SnGe$_3$Te$_4$ in Pm / r²SCAN / calculated band gap: 0.20 eV
GeSi$_5$N$_8$ in I$\bar{4}$, +1.6% biaxial strain in the (001) plane / PW91 / calculated band gap: 3.58 eV
Li-Pt-Au-Cd compound LiPt$_4$Au$_2$Cd in Pmmm, +1.2% biaxial strain in the (001) plane / WC / calculated band gap: 0.00 eV
sodium lithium vanadium oxide (NaLiV$_2$O$_4$) in P$\bar{3}$m1, on the lattice of NaLiNb2O4 / LDA / calculated band gap: 0.26 eV
scandium lutetium oxide (ScLuO$_3$) in P3m1, +3.6% biaxial strain in the (0001) plane / GGA-PBE / calculated band gap: 3.52 eV
tungsten molybdenum telluride (WMoTe$_4$) in P$\bar{3}$m1, -2% uniaxial strain along [0001] / LDA / calculated band gap: 0.62 eV
GaBP$_2$ in P$\bar{4}$m2, -1% biaxial strain in the (001) plane / GW (G0W0@PBE) / calculated band gap: 0.98 eV
MgGeSn$_2$N$_4$ in C2 / HSE06@PBE / calculated band gap: 1.50 eV
platinum(IV) sulfide (PtS$_2$) in P$\bar{3}$m1, -1.6% biaxial strain in the (0001) plane / r2SCAN0 / calculated band gap: 1.40 eV; vs expt.: unstrained PtS2 (P-3m1): band gap = 0.95 eV
gallium aluminum nitride (Ga$_3$AlN$_4$) in Pm / LDA / calculated band gap: 2.57 eV; vs expt.: Al0.25Ga0.75N (alloy): optical gap = 4.2 eV (film, nanostructure, 10 K, approximate absorption edge, waveguide layer in GaN quantum dot heterostructure, photoluminescence excitation)
GeHfO3 in Amm2 / HSE03 / calculated band gap: 3.32 eV
L12 NiPt$_3$, +0.5% biaxial strain in the (001) plane / GGA-PBE / calculated band gap: 0.00 eV
Zn$_3$CdS$_3$Se in R3m, -0.5% uniaxial strain along [0001] / LDA / calculated band gap: 1.29 eV
Li3Ag in Fm-3m / WC / calculated band gap: 0.00 eV
tetragonal zirconium oxide, -1.5% biaxial strain in the (100) plane / GGA-PBE / calculated band gap: 3.94 eV; vs expt.: unstrained ZrO2 (tetragonal, P42/nmc): band gap = 5.8 eV
indium gallium aluminum phosphide (InGa$_2$Al$_3$P$_6$) in Pm / GGA-PBEsol / calculated band gap: 1.40 eV